Relaxed structures from a DFT study of an ordered monolayer of the phosphonic acid C8H19O3P (R-PO(OH)2 → RPO3H* + ½ H2, R = octyl) on bare ZrN(100)

They can include metastable forms, forms that only their symmetry keeps from distorting, and reference structures, such as a clean host or a free molecule. Many lattices were held, and may come from another functional. Learned potentials proposed many of the starting structures, and made any amorphous part.

A slab (8 C, 18 H, 8 N, 3 O, 1 P and 8 Zr atoms), relaxed in rev-vdW-DF2 with the first 8 atoms held:
46
Lattice="4.4883 0.8977 0 -0.8977 4.4883 0 0 0 42" pbc="T T F"
N 0 0 1
Zr 2.244 0.449 1
Zr -0.449 2.244 1
N 1.795 2.693 1
Zr 0 0 3.289
N 2.244 0.449 3.289
N -0.449 2.244 3.289
Zr 1.795 2.693 3.289
Zr 2.242 0.45 5.572
Zr -0.448 2.242 5.578
N 1.796 2.694 5.641
N 3.589 5.383 5.648
N 2.227 0.463 7.825
N -0.431 2.232 7.85
Zr 1.792 2.69 7.915
Zr -0.896 4.486 7.917
O 1.964 2.991 10.024
O 3.411 5.14 10.146
P 2.836 3.903 10.887
H 4.197 2.19 10.954
O 4.01 3.018 11.497
H 2.111 0.767 11.916
C 1.885 4.466 12.304
H 1.243 3.613 12.588
H 4.287 1.279 13.194
C 2.687 4.977 13.507
H 3.296 4.152 13.922
H 2.018 1.834 14.143
C 2.659 1.048 14.589
H 1.07 4.741 14.932
H 4.087 2.432 15.442
C 3.406 1.63 15.788
H 4.058 0.85 16.231
H 1.815 2.955 16.418
C 2.474 2.183 16.866
H 1.799 1.377 17.214
H 3.871 3.601 17.718
C 3.211 2.781 18.064
H 3.883 2.016 18.499
H 1.606 4.073 18.716
C 2.275 3.307 19.153
H 1.616 2.487 19.491
H 3.664 4.736 20.047
C 3.018 3.896 20.352
H 3.664 3.138 20.826
H 2.321 4.269 21.119

A slab (8 C, 18 H, 8 N, 3 O, 1 P and 8 Zr atoms), relaxed in rev-vdW-DF2 with the first 8 atoms held:
46
Lattice="4.4883 0.8977 0 -0.8977 4.4883 0 0 0 42" pbc="T T F"
N 0 0 1
Zr 2.244 0.449 1
Zr -0.449 2.244 1
N 1.795 2.693 1
Zr 0 0 3.289
N 2.244 0.449 3.289
N -0.449 2.244 3.289
Zr 1.795 2.693 3.289
N 4.488 0.897 5.645
Zr -0.447 2.245 5.578
N 1.797 2.691 5.644
Zr 1.346 4.935 5.571
N 1.333 4.919 7.823
N -0.436 2.262 7.85
Zr 1.799 2.695 7.91
Zr -0.895 4.483 7.923
O 4.185 1.064 10.041
O 2.044 2.518 10.124
P 3.28 1.963 10.883
H 0.51 2.423 10.91
O -0.315 2.245 11.461
H 1.333 4.644 11.933
C 2.653 1.098 12.331
H 1.796 1.676 12.72
H 3.662 4.819 13.027
C 3.668 0.825 13.444
H 4.001 1.785 13.88
H 1.835 3.474 14.09
C 2.164 4.432 14.538
H 1.244 4.91 14.927
H -0.453 2.764 15.313
C 3.116 4.147 15.698
H 3.445 5.105 16.147
H 2.162 2.311 16.331
C 2.486 3.271 16.781
H 1.561 3.757 17.148
H -0.162 1.58 17.608
C 3.409 2.986 17.965
H 3.749 3.946 18.403
H 2.414 1.182 18.614
C 2.748 2.141 19.054
H 1.829 2.651 19.398
H 0.083 0.429 19.938
C 3.661 1.867 20.249
H 3.983 2.808 20.724
H 3.153 1.26 21.015

A slab (8 C, 18 H, 8 N, 3 O, 1 P and 8 Zr atoms), relaxed in rev-vdW-DF2 with the first 8 atoms held:
46
Lattice="4.4883 0.8977 0 -0.8977 4.4883 0 0 0 42" pbc="T T F"
N 0 0 1
Zr 2.244 0.449 1
Zr -0.449 2.244 1
N 1.795 2.693 1
Zr 0 0 3.289
N 2.244 0.449 3.289
N -0.449 2.244 3.289
Zr 1.795 2.693 3.289
Zr 2.243 0.45 5.571
Zr -0.448 2.242 5.578
N 1.796 2.695 5.645
N 3.59 5.383 5.643
N 2.228 0.462 7.824
N -0.431 2.232 7.851
Zr 1.792 2.692 7.923
Zr -0.895 4.485 7.909
O 1.964 2.996 10.042
O 3.418 5.138 10.126
H 4.223 2.182 10.908
P 2.865 3.9 10.883
O 4.046 3.007 11.46
H 1.949 0.44 11.945
C 2.003 4.521 12.335
H 3.471 0.897 12.717
H 1.259 2.608 13.039
C 1.753 3.502 13.452
H 2.722 3.175 13.871
H -0.082 4.425 14.126
C 0.884 4.098 14.56
H 2.26 0.53 14.95
H 0.131 2.219 15.328
C 0.616 3.136 15.716
H 1.58 2.807 16.154
H 3.27 4.976 16.368
C -0.255 3.752 16.811
H 0.23 4.674 17.186
H 3.448 2.798 17.617
C -0.533 2.814 17.985
H 0.427 2.472 18.418
H 2.153 4.706 18.64
C 3.107 4.358 19.081
H -0.867 4.37 19.445
H 2.294 2.516 19.926
C 2.82 3.426 20.258
H 3.755 3.107 20.749
H 2.193 3.918 21.019

A slab (16 C, 36 H, 20 N, 6 O, 2 P and 20 Zr atoms), relaxed in rev-vdW-DF2 with the first 20 atoms held:
100
Lattice="0 11.6696 0 -4.4883 -0.8977 0 0 0 42" pbc="T T F"
Zr -2.244 -0.449 1
N 0 0 1
N -2.693 1.795 1
Zr -0.449 2.244 1
Zr -3.142 4.04 1
N -0.898 4.488 1
N -3.591 6.284 1
Zr -1.346 6.732 1
Zr -4.04 8.528 1
N -1.795 8.977 1
N -2.244 -0.449 3.289
Zr 0 0 3.289
Zr -2.693 1.795 3.289
N -0.449 2.244 3.289
N -3.142 4.04 3.289
Zr -0.898 4.488 3.289
Zr -3.591 6.284 3.289
N -1.346 6.732 3.289
N -4.04 8.528 3.289
Zr -1.795 8.977 3.289
N -4.486 -0.898 5.613
Zr -2.243 -0.447 5.573
N -2.691 1.799 5.638
Zr -0.448 2.263 5.56
Zr -3.147 4.043 5.589
N -0.901 4.492 5.643
Zr -1.35 6.724 5.579
Zr -4.035 8.509 5.564
N -1.795 8.973 5.626
N -3.595 6.276 5.655
Zr -4.483 -0.897 7.77
N -0.418 2.234 7.813
N -1.37 6.718 7.833
N -4.032 8.546 7.834
N -2.239 -0.447 7.874
Zr -2.683 1.778 7.904
N -3.161 4.044 7.871
Zr -0.906 4.48 7.906
Zr -3.602 6.289 7.936
Zr -1.799 8.991 7.874
O -2.362 1.951 10.049
O -1.015 4.161 10.132
O -3.919 6.565 10.073
O -1.591 8.906 10.086
P -0.322 8.436 10.847
H -3.049 8.866 10.823
P -1.95 3.172 10.878
H -4.089 3.751 10.855
O -3.967 8.823 11.258
O -3.247 3.922 11.389
H -3.777 0.94 11.656
H -0.55 0.63 11.931
H -1.536 6.82 11.983
C -0.105 1.554 12.342
C -1.164 2.661 12.416
C -0.924 7.666 12.352
H -3.545 5.759 12.767
H -1.623 8.371 12.837
H -0.729 3.571 12.866
H -1.989 2.345 13.08
H -2.133 11.202 13.205
C -4.347 6.262 13.33
H -3.405 10.017 13.525
C -4.048 0.403 13.75
H -1.039 5.411 13.757
H -3.89 7.115 13.866
C -2.987 10.98 13.875
H -3.634 1.352 14.148
C -0.461 6.165 14.325
H -0.407 1.05 14.42
H -3.188 4.038 14.532
H -0.595 9.918 14.89
H -1.202 6.675 14.97
C -3.918 4.55 15.191
H -1.895 8.782 15.274
C -2.5 10.856 15.32
H -0.641 3.692 15.539
H -2.08 0.16 15.644
C -1.464 9.761 15.559
H -3.334 5.287 15.775
H -3.372 10.677 15.978
C -0.065 4.426 16.135
H -2.752 2.351 16.37
H -3.602 7.759 16.593
H -0.808 4.933 16.782
C -3.545 2.785 17.011
C -0.985 9.701 17.012
H -0.44 7.59 17.112
H -0.162 1.837 17.168
C -4.468 7.682 17.273
H -0.533 10.675 17.281
H -3.032 3.507 17.676
H -1.859 9.579 17.677
C -4.179 1.675 17.848
H -2.352 0.53 18.185
H -4.087 7.71 18.306
H -0.515 2.995 18.452
C -3.183 0.965 18.764
H -3.662 0.148 19.328
H -2.747 1.666 19.494

A slab (16 C, 36 H, 20 N, 6 O, 2 P and 20 Zr atoms), relaxed in rev-vdW-DF2 with the first 20 atoms held:
100
Lattice="0 11.6696 0 -4.4883 -0.8977 0 0 0 42" pbc="T T F"
Zr -2.244 -0.449 1
N 0 0 1
N -2.693 1.795 1
Zr -0.449 2.244 1
Zr -3.142 4.04 1
N -0.898 4.488 1
N -3.591 6.284 1
Zr -1.346 6.732 1
Zr -4.04 8.528 1
N -1.795 8.977 1
N -2.244 -0.449 3.289
Zr 0 0 3.289
Zr -2.693 1.795 3.289
N -0.449 2.244 3.289
N -3.142 4.04 3.289
Zr -0.898 4.488 3.289
Zr -3.591 6.284 3.289
N -1.346 6.732 3.289
N -4.04 8.528 3.289
Zr -1.795 8.977 3.289
Zr -2.248 -0.434 5.532
N 0 0.003 5.594
Zr -0.453 2.258 5.589
Zr -3.147 4.036 5.592
N -3.59 6.279 5.643
Zr -1.342 6.719 5.573
Zr -4.038 8.519 5.583
N -1.795 8.977 5.639
N -2.697 1.8 5.67
N -0.901 4.488 5.651
N -2.237 11.214 7.732
N -1.337 6.759 7.83
Zr -1.794 9.004 7.834
Zr -4.483 10.771 7.807
Zr -2.686 1.764 7.95
N -0.452 2.246 7.874
N -3.156 4.01 7.87
Zr -0.906 4.478 7.916
Zr -3.599 6.308 7.907
N -4.039 8.531 7.882
O -3.34 6.155 10.046
O -2.552 1.044 10.076
O -4.18 10.729 10.07
O -1.184 4.698 10.161
O -1.768 10.169 10.329
H -0.837 10.578 10.371
P -2.881 -0.34 10.625
P -2.435 5.25 10.886
H -4.167 3.901 10.964
O -3.307 4.056 11.471
H -1.182 6.957 11.881
H -4.332 1.389 12.229
C -1.883 6.213 12.303
H -3.656 7.452 12.321
C -2.89 -0.255 12.418
H -1.839 -0.044 12.692
H -3.107 10.399 12.786
C -3.831 0.807 13.025
H -1.296 5.563 12.976
C -3.023 6.915 13.052
H -2.372 2.358 13.357
H -3.669 6.162 13.539
H -0.144 1.197 13.589
H -1.84 8.638 13.592
C -3.09 1.769 13.956
H -0.136 4.174 13.967
C -2.504 7.907 14.094
H -4.273 9.159 14.106
H -2.496 1.184 14.687
C -4.026 2.71 14.706
H -1.865 7.377 14.826
C -3.612 8.653 14.839
H -2.604 4.308 15.029
H -0.262 3.013 15.295
H -2.371 10.362 15.304
H -4.257 7.927 15.368
C -3.301 3.69 15.627
H -0.405 6.047 15.694
H -0.28 0.25 15.773
C -3.068 9.682 15.831
H -2.671 3.124 16.342
C -4.249 4.599 16.409
C -4.142 10.513 16.533
H -2.459 9.16 16.595
H -2.855 6.224 16.705
H -2.874 0.549 16.919
H -0.447 4.875 17.015
H -0.336 10.742 17.092
C -3.535 5.602 17.315
H -0.658 7.968 17.404
C -3.558 -0.111 17.485
H -0.761 2.165 17.456
H -2.887 5.053 18.024
C -0.009 7.399 18.091
C -0.13 1.634 18.188
H -2.929 11.049 18.239
H -0.667 6.806 18.748
H -3.958 7.229 18.72
H -0.795 1.008 18.805
H -4.161 1.493 18.845

A slab (16 C, 36 H, 20 N, 6 O, 2 P and 20 Zr atoms), relaxed in rev-vdW-DF2 with the first 20 atoms held:
100
Lattice="-3.5906 6.2836 0 -6.2836 -3.5906 0 0 0 42" pbc="T T F"
Zr -6.732 -1.347 1
N -4.488 -0.898 1
Zr -2.244 -0.449 1
N 0 0 1
N -7.181 0.898 1
Zr -4.937 1.346 1
N -2.693 1.795 1
Zr -7.63 3.142 1
N -5.386 3.591 1
Zr -3.142 4.04 1
N -6.732 -1.347 3.289
Zr -4.488 -0.898 3.289
N -2.244 -0.449 3.289
Zr 0 0 3.289
Zr -7.181 0.898 3.289
N -4.937 1.346 3.289
Zr -2.693 1.795 3.289
N -7.63 3.142 3.289
Zr -5.386 3.591 3.289
N -3.142 4.04 3.289
Zr -6.732 -1.352 5.581
N -4.487 -0.901 5.642
Zr -2.241 -0.435 5.58
N -0.002 -0.001 5.646
N -7.178 0.898 5.619
Zr -4.936 1.329 5.579
N -2.693 1.798 5.637
Zr -7.644 3.148 5.573
N -5.386 3.589 5.631
Zr -3.13 4.04 5.578
N -7.612 3.159 7.834
Zr -5.378 3.594 7.785
N -3.157 4.028 7.845
Zr -6.279 -3.572 7.931
N -6.736 -1.349 7.879
Zr -4.487 -0.901 7.923
N -2.224 -0.461 7.858
Zr -7.198 0.892 7.863
N -4.956 1.354 7.851
Zr -2.693 1.774 7.9
O -7.531 1.005 10.044
O -4.343 -0.626 10.086
O -2.929 1.54 10.149
O -9.514 2.675 10.12
H -3.239 3.004 10.65
H -6.153 1.288 10.658
P -4.001 0.655 10.842
P -8.802 1.509 10.791
O -3.567 3.927 10.931
O -5.269 1.573 11.084
H -6.021 4.72 12.042
H -7.15 -0.075 12.297
H -7.363 2.52 12.418
H -1.406 -0.211 12.532
C -3.521 0.258 12.53
C -8.209 1.813 12.474
C -2.364 -0.717 12.749
H -4.447 -0.163 12.965
C -7.775 0.447 13.045
H -3.343 1.217 13.051
H -9.006 2.28 13.079
H -2.393 3.413 13.166
H -4.833 3.259 13.807
H -6.038 -1.425 13.971
C -2.399 -1.239 14.189
H -6.098 1.079 14.273
H -3.375 -1.74 14.353
C -7.014 0.465 14.368
H -3.897 4.595 14.495
C -4.871 4.075 14.556
C -6.652 -0.968 14.774
H -1.297 2.02 14.812
H -2.381 -0.38 14.891
H -7.629 0.936 15.159
H -3.841 1.717 15.621
H -8.565 3.281 15.684
H -6.005 2.955 16.02
C -5.036 3.488 15.959
C -5.921 -1.102 16.107
H -4.976 -0.526 16.076
H -2.943 3.077 16.309
H -0.282 0.451 16.444
C -3.909 2.539 16.362
C -5.622 -2.559 16.467
H -5.096 4.315 16.695
H -6.533 -0.647 16.91
H -2.831 0.185 17.426
H -7.645 1.601 17.447
C -4.957 -2.734 17.833
H -4 -2.181 17.848
H -5.036 1.393 17.808
C -4.078 1.943 17.76
C -2.929 1.013 18.149
H -1.969 1.555 18.163
C -8.305 2.083 18.188
H -2.969 5.109 18.205
H -4.159 2.764 18.497
H -5.594 -2.266 18.607
H -3.08 0.57 19.146
H -7.829 1.974 19.176

A slab (8 C, 18 H, 12 N, 3 O, 1 P and 12 Zr atoms), relaxed in rev-vdW-DF2 with the first 12 atoms held:
54
Lattice="-3.5906 6.2836 0 -4.4883 -0.8977 0 0 0 42" pbc="T T F"
Zr -2.244 -0.449 1
N 0 0 1
Zr -4.937 1.347 1
N -2.693 1.795 1
N -5.386 3.591 1
Zr -3.142 4.04 1
N -2.244 -0.449 3.289
Zr 0 0 3.289
N -4.937 1.347 3.289
Zr -2.693 1.795 3.289
Zr -5.386 3.591 3.289
N -3.142 4.04 3.289
N -4.488 -0.897 5.619
Zr -4.942 1.36 5.563
N -2.694 1.794 5.628
N -5.385 3.593 5.647
Zr -3.138 4.029 5.564
Zr -5.834 5.833 5.578
Zr -4.488 -0.896 7.784
N -4.949 1.333 7.841
N -3.129 4.055 7.832
Zr -2.696 1.789 7.879
Zr -5.386 3.597 7.923
N -5.835 5.831 7.896
O -2.934 1.943 10.103
O -5.104 3.357 10.081
H -1.508 1.922 10.786
P -4.233 2.353 10.841
O -5.05 1.03 11.166
H -6.897 3.683 11.704
H -4.056 5.149 11.996
C -3.773 3.043 12.438
C -3.264 4.492 12.398
H -3.011 2.37 12.87
H -4.666 2.969 13.085
H -5.988 5.638 13.199
H -4.053 -0.103 13.489
C -2.862 4.957 13.799
C -6.857 5.505 13.874
H -6.566 3.385 14.196
H -3.728 4.837 14.481
H -1.559 1.252 14.761
H -3.223 1.747 15.106
C -2.881 -0.378 15.3
C -2.414 1.07 15.442
H -5.675 5.228 15.669
H -3.748 -0.545 15.969
H -5.215 2.228 16.341
H -2.399 3.588 16.731
C -2.015 1.444 16.87
C -6.067 2.006 17.006
H -1.199 0.777 17.206
H -2.867 1.247 17.547
H -5.76 2.246 18.035

A slab (8 C, 18 H, 12 N, 3 O, 1 P and 12 Zr atoms), relaxed in rev-vdW-DF2 with the first 12 atoms held:
54
Lattice="-3.5906 6.2836 0 -4.4883 -0.8977 0 0 0 42" pbc="T T F"
Zr -2.244 -0.449 1
N 0 0 1
Zr -4.937 1.347 1
N -2.693 1.795 1
N -5.386 3.591 1
Zr -3.142 4.04 1
N -2.244 -0.449 3.289
Zr 0 0 3.289
N -4.937 1.347 3.289
Zr -2.693 1.795 3.289
Zr -5.386 3.591 3.289
N -3.142 4.04 3.289
N -4.487 -0.894 5.641
Zr -4.937 1.347 5.576
N -2.693 1.797 5.617
N -5.387 3.589 5.638
Zr -3.146 4.053 5.561
Zr -5.83 5.824 5.568
Zr -2.693 1.797 7.78
N -3.155 4.027 7.828
Zr -4.485 -0.889 7.903
N -2.23 -0.431 7.853
N -4.935 1.349 7.893
Zr -5.382 3.585 7.907
O -5.665 3.766 10.046
O -7.826 5.226 10.144
P -6.58 4.668 10.878
H -4.838 6.006 10.958
O -2.127 -0.398 11.441
H -3.457 3.942 11.82
H -5.43 2.415 12.191
C -2.687 4.596 12.272
C -6.104 2.837 12.957
H -3.212 5.256 12.985
H -2.827 1.954 13.051
H -5.481 3.466 13.618
H -4.949 0.457 13.709
C -2.238 2.581 13.747
H -2.35 -0.126 14.397
C -1.205 1.702 14.452
H -2.957 2.979 14.49
C -1.827 0.492 15.152
H -5.128 1.41 15.188
H -3.619 5.567 15.211
H -5.558 4.084 15.841
H -2.607 0.838 15.857
C -4.407 5.913 15.908
C -5.038 4.703 16.598
H -0.294 0.25 16.662
H -3.241 3.462 16.69
H -5.826 5.051 17.29
C -4.031 3.842 17.36
H -4.517 2.973 17.831
H -3.534 4.422 18.156

A slab (8 C, 18 H, 12 N, 3 O, 1 P and 12 Zr atoms), relaxed in rev-vdW-DF2 with the first 12 atoms held:
54
Lattice="-3.5906 6.2836 0 -4.4883 -0.8977 0 0 0 42" pbc="T T F"
Zr -2.244 -0.449 1
N 0 0 1
Zr -4.937 1.347 1
N -2.693 1.795 1
N -5.386 3.591 1
Zr -3.142 4.04 1
N -2.244 -0.449 3.289
Zr 0 0 3.289
N -4.937 1.347 3.289
Zr -2.693 1.795 3.289
Zr -5.386 3.591 3.289
N -3.142 4.04 3.289
Zr -2.244 -0.448 5.578
N 0 0 5.618
Zr -4.941 1.358 5.562
N -2.694 1.793 5.643
N -5.385 3.592 5.634
Zr -3.136 4.027 5.566
Zr 0 0 7.781
N -4.951 1.332 7.829
N -3.128 4.054 7.847
N -2.243 -0.447 7.894
Zr -2.69 1.788 7.917
Zr -5.382 3.597 7.889
O -2.984 1.992 10.06
O -5.14 3.435 10.127
H -6.578 3.39 10.824
P -3.86 2.959 10.86
O -3.01 4.24 11.261
H -3.764 0.144 11.874
H -5.422 1.94 12.364
C -4.343 2.159 12.416
H -2.468 1.065 12.627
C -3.554 0.867 12.683
H -4.203 2.893 13.23
H -7.063 4.494 13.409
C -3.887 0.232 14.033
H -4.982 0.081 14.111
H -5.673 5.321 14.122
C -6.768 5.174 14.228
H -3.619 0.93 14.85
H -2.267 3.373 14.886
H -5.313 3.226 15.577
C -7.06 4.506 15.573
C -6.409 3.129 15.712
H -3.668 5.303 15.702
H -1.852 1.296 16.378
H -6.717 5.16 16.399
H -4.924 1.169 17.12
C -2.206 3.344 17.05
C -1.533 1.977 17.184
H -3.3 3.236 17.175
H -6.359 3.107 17.871
H -1.775 1.496 18.145
